First-principles data

Formula & Symmetry & System & Functional & Result \\
\hline
clinopyroxene zinc metasilicate & - & - & r2SCAN & field gradient Vzz (Si) -2.18 ×10²¹ V/m²; field gradient's asymmetry (Si) 0.34 \\
titanium trifluoride & Cmmm & - & r2SCAN+U & electrons per atom (filled shells, Ti 3d) 1.9; band centre from the valence band top (filled shells, Ti 3d) -3.91 eV; electrons per atom (filled shells, F 2p) 5.6; band centre from the valence band top (filled shells, F 2p) -6.09 eV \\
NaCaMn$_{3}$Si$_{5}$O$_{14}$(OH) & P-1 & - & r2SCAN+U & volume 11.2 Å³ per atom \\
Ba$_{2}$CaMg$_{3}$ & P4/mmm & - & r2SCAN & calculated band gap 0.00 eV \\
LaCu$_{2}$GaGe & P4/nmm & - & r2SCAN & quadrupole coupling size (Ga) 24.2 MHz; highest NQR line (Ga) 12.1 MHz; field gradient Vzz (Ge) 3.33 ×10²¹ V/m²; field gradient's asymmetry (Ge) 0.00; quadrupole coupling size (Ge) 15.8 MHz; highest NQR line (Ge) 2.63 MHz \\
C9H6O2 & P-1 & - & r2SCAN+rVV10 & shear modulus 5.9 GPa; Young's modulus 15.5 GPa; Poisson ratio 0.31; density 1.47 g/cm³; hydrostatic bulk modulus 11.9 GPa; universal anisotropy index 5.6 \\
Y$_{2}$AgAu$_{2}$ & P4/mbm & - & r2SCAN & interband ε2 (0.5 eV) 74; interband ε2 (0.75 eV) 45; interband ε2 (1 eV) 24; interband ε2 (1.25 eV) 20; interband ε2 (1.5 eV) 19; interband ε2 (2 eV) 9.9 \\
TiNbZn & P4/nmm & - & r2SCAN & states at the Fermi level 0.70 per eV per atom \\
ZrTi4In & Cmmm & - & r2SCAN & colour CIELAB (L*) 80; colour CIELAB (a*) 1; colour CIELAB (b*) 1; colour CIELAB (C*) 1 \\
Y$_{2}$Ni$_{3}$IrP$_{4}$ & P-4m2 & - & r2SCAN & field gradient Vzz (Y) 1.36 ×10²¹ V/m²; field gradient's asymmetry (Y) 0.81 \\
Ba2TeSe & Pmmn & - & r2SCAN+rVV10 & bulk modulus 36 GPa \\
ZrMnFeSi2 & I-4m2, #119 & - & r2SCAN & magnetisation 0.78 T; spin polarisation at Fermi level 29 % \\
zirconium nitride fluoride & P2$_{1}$/c & - & r2SCAN & quadrupole coupling size (N) 0.246 MHz; highest NQR line (N) 0.237 MHz; field gradient Vzz (F) -4.28 ×10²¹ V/m²; field gradient's asymmetry (F) 1 \\
Zr$_{6}$CCl$_{14}$ & Cmce & - & r2SCAN & distance to the next valence band 0.00 eV \\
La$_{4}$BiSbS$_{2}$ & P2/m & - & r2SCAN+rVV10 & field gradient Vzz (Bi) 3.29 ×10²¹ V/m²; field gradient's asymmetry (Bi) 0.09; quadrupole coupling size (Bi) 33.6 MHz; highest NQR line (Bi) 5.60 MHz; field gradient Vzz (Sb) 1.65 ×10²¹ V/m²; field gradient's asymmetry (Sb) 0.13 \\
ZrMnAs$_{2}$ & P4/nmm & - & r2SCAN & energy of formation -0.76 eV per atom \\
BaFeRhAs$_{2}$ & I-4m2 & - & r2SCAN & energy of formation -0.77 eV per atom \\
MgZrRhZn & F-43m & - & r2SCAN & colour CIELAB (L*) 75; colour CIELAB (a*) -3; colour CIELAB (b*) -6; colour CIELAB (C*) 7 \\
ordered Sr$_{0.75}$Ca$_{0.25}$ & Pm-3m & - & r2SCAN & mean interband ε2 from 800 to 2500 nm 24 \\
BiMgGa2O6 & C2/c & - & r2SCAN & elastic constant (C11) 163 GPa; elastic constant (C12) 78.5 GPa; elastic constant (C13) 91.7 GPa; elastic constant (C22) 176 GPa; elastic constant (C23) 101 GPa; elastic constant (C33) 241 GPa \\
La8Ti & I4/mmm & - & r2SCAN & log moment slope with log volume 1.47; hydrostatic bulk modulus 25.9 GPa \\
Tl2SrCaBr6 & R3 & - & r2SCAN+rVV10 & electron density of states mass 3.3 m_e; effective density of conduction states at 300 K 1.5e+20 per cm³; distance to the next conduction band 0.03 eV; hole mass 5.6 m_e; hole density of states mass 9.0 m_e; effective density of valence states at 300 K 6.8e+20 per cm³ \\
LaFeGeN & P4/nmm & - & r2SCAN & shear modulus 62.6 GPa; Young's modulus 160 GPa; Poisson ratio 0.28; density 7.12 g/cm³; hydrostatic bulk modulus 121 GPa; universal anisotropy index 0.43 \\
Hf$_{2}$Co$_{5}$AlB$_{2}$ & P4/mbm & - & r2SCAN & volume 11.3 Å³ per atom \\
C9H10Br3NO & P-1 & - & r2SCAN+rVV10 & energy above hull 275 meV/atom; cohesive energy 4.46 eV/atom; density 2.48 g/cm³ \\
RaSbO$_{2}$At & Cmcm & 121Sb Mössbauer spectrum & r2SCAN+rVV10 & isomer shift against InSb (Sb) -3.42 mm/s; quadrupole coupling (Sb) 11.34 mm/s; field gradient Vzz (Sb) -25.9 ×10²¹ V/m²; field gradient's asymmetry (Sb) 0.33 \\
silver ferricyanide & P-31m & - & r2SCAN & bulk over shear modulus 2.40; longitudinal sound speed 3.51 km/s; transverse sound speed 1.82 km/s; mean sound speed 2.03 km/s; Debye temperature 231 K; minimum lattice thermal conductivity 0.58 W/(m K) \\
Cs2AgBiCl6 double perovskite & Fm-3m & - & r2SCAN+rVV10 & mean electron mass 0.39 electron masses \\
LaSbO3 & P21/m & - & r2SCAN+rVV10 & gap slope with pressure -470 meV/GPa; calculated gap slope with log volume 21.2 eV; calculated least direct gap slope with log volume 19.1 eV; hydrostatic bulk modulus 45.2 GPa \\
EuAl & Pmmn & - & r2SCAN+U & Curie Weiss temperature 191 K; magnon bandwidth 25 meV \\
BaSO4 & Pnma & - & r2SCAN & mean electron mass 0.51 electron masses \\
potassium tetrafluorogallate & Cmcm & - & r2SCAN & quadrupole coupling size (Ga) 36.2 MHz; highest NQR line (Ga) 18.1 MHz \\